Simulation summary

With r2SCAN+rVV10, we obtain for the (0001) face of low quartz (SiO2), initially adsorbate-free and closed by Si–O–Si linkages, with HCl adsorbed to an areal density of 3.5 nm⁻² (1.44 nm² cell) (remark: a rebuilt layer, which a real surface needn't reach; from a provisional projection) a ⟨ICOHP⟩ of intact O–Si back bonds, before modification, surface O sites taking up 1 added H of -9.07 eV and an average O-Si back-bond ICOHP after surface modification (unbroken bonds, surface O with 1 added H) of -9.11 eV. Calculations on H-passivated Si(111) slab, one H per top Si atom, with 5.2 HF per square nanometre adsorbed on it (1.15 nm² cell) with r2SCAN+rVV10 (remark: a rebuilt layer, which a real surface needn't reach; from a provisional projection) yield an avg. ICOHP(Si–Si) of intact backbonds before modification (lifted surface Si bound to 2 added F) of -5.55 eV and an ICOHP averaged over the remaining back bonds to Si after the modification step, for a lifted surface Si bonded to 2 of the added F atoms of -5.91 eV.